Simulation summary

With r2SCAN-L, we obtain for Mo1 S8 Sn1 Ti2 [P3m1] a DOS near E$_F$ (about ±0.4 eV) of 0.300 states/eV per atom.